{"compound": "Rh1 Ru5", "space_group": "C2/m", "system": "+1.2% biaxial strain parallel to (001)", "method": "r2SCAN meta-GGA", "distance from Rh to its farthest first-shell neighbor [Å]": 2.734, "relative change in the (001) interplanar spacing [%]": -0.880}
{"compound": "RhSnTe", "space_group": "P21/c", "system": "at 1 GPa", "method": "HSE06 hybrid DFT", "distance from Rh to its farthest first-shell neighbor [Å]": 2.680, "volumetric strain [%]": -0.905}